First-principles data

Crystal  Case  Method  Remark  Result
the aqueous cleavage of the Ge-S bond of GeH2(OH)-SGeH3 (a cluster model of GeS2) by water  3 further explicit waters, in pure water, associative path  r2SCAN-D4/SMD//B3LYP-D4  this method missed its lab check; rough, as its top isn't a saddle  Gibbs free energy barrier at 25 °C (largest rise from the reactants or any preceding minimum) 77.3 kJ mol⁻¹; common logarithm of the transition-state theory (TST) rate per bond per second in pure water at 25 °C -0.8
low-k OSG Si-C hydrolysis (aqueous, ethylenediamine-assisted, cluster model Si(OSiH3)2(OH)-CH3)  3 additional explicit water molecules, 1 M etchant, associative mechanism  ωB97M-V/SMD//B3LYP-D4  this method missed its lab check  Gibbs free energy barrier at 25 °C (largest rise from the reactants or any preceding minimum) 153.0 kJ mol⁻¹; log10 of the per-bond transition state theory rate in s⁻¹ at 25 °C in 1 M etchant -14.0; dilute-limit log k at 25 °C (k = second-order Eyring rate constant per bond in M⁻¹ s⁻¹) -14.0
Si-Si bond breaking in SiH2-Si by H2O with H3PO4 assistance, edge site, ten-atom Si cage with H termination, (100)-face cluster model, aqueous  with 3 extra explicit water molecules and 1 M etchant, via a direct route with no adduct, other than the lowest route identified  r2SCAN-D4/SMD//B3LYP-D4  this method missed its lab check  Gibbs free energy barrier at 25 °C (largest rise from the reactants or any preceding minimum) 129.6 kJ mol⁻¹
the aqueous oxidation of the Si-H bond of SiH(GeH3)(OH)-H (a cluster model of SiGe) by peracetic acid  3 further explicit waters, etchant at 1 mol/L, an alternative to the lowest path found, one-step oxidation  ωB97M-V/SMD//B3LYP-D4  this method missed its lab check; probably too high, as this functional overestimates saddles with a long O-O bond  Gibbs free energy barrier at 25 °C (largest rise from the reactants or any preceding minimum) 133.4 kJ mol⁻¹
Al-N bond breaking by HF2⁻(aq) in AlN modeled as an Al(OH)2(H2O)-NHAl(OH)2(H2O) cluster  with 3 extra explicit water molecules and 1 M etchant, route where the new group first attaches to the metal  ωB97M-V/C-PCM//B3LYP-D4  this method missed its lab check; the metal has fewer neighbors than in many solids, so may react far more easily than its film; the metal may hold too few waters; ωB97M-V's barriers on metals are below measured ones; forms with a further bridge, which can be much lower, were left out  Gibbs free energy barrier at 25 °C (largest rise from the reactants or any preceding minimum) 33.3 kJ mol⁻¹; log10 of the per-bond transition state theory rate in s⁻¹ at 25 °C in 1 M etchant 7.0
aqueous cleavage of the Si-O bond of Si(CH3)2-O in the ring Si(CH3)2O(SiH2O) (a cluster model of a low-k organosilicate) by acid hydrolysis with H3O⁺  3 additional explicit water molecules, 1 M etchant, associative mechanism  ωB97M-V/SMD//B3LYP-D4  this method missed its lab check; probably too high, as the hydronium must stay beside the bond  Gibbs free energy barrier at 25 °C (largest rise from the reactants or any preceding minimum) 47.8 kJ mol⁻¹; log10 of the per-bond transition state theory rate in s⁻¹ at 25 °C in 1 M etchant 4.4; dilute-limit log k at 25 °C (k = second-order Eyring rate constant per bond in M⁻¹ s⁻¹) 4.4
Si cluster model SiH(SiH3)2-H undergoing Si-H oxidation by H2O2 in water  etchant 1 mol/L, concerted oxidation, no added explicit water molecules  LC-ωPBE-D3(BJ)/SMD//B3LYP-D4  this method missed its lab check  Gibbs free energy barrier at 25 °C (largest rise from the reactants or any preceding minimum) 188.4 kJ mol⁻¹; log10 of the per-bond transition state theory rate in s⁻¹ at 25 °C in 1 M etchant -20.2
splitting of the silicon model compound SiH(SiH3)F-SiH3 at the Si-Si bond by the NH2O⁻ anion in water  3 additional explicit water molecules, 1 M etchant, associative mechanism  PBE0-D3(BJ)/SMD//B3LYP-D4  this method missed its lab check  Gibbs free energy barrier at 25 °C (largest rise from the reactants or any preceding minimum) 61.0 kJ mol⁻¹; log10 of the per-bond transition state theory rate in s⁻¹ at 25 °C in 1 M etchant 2.1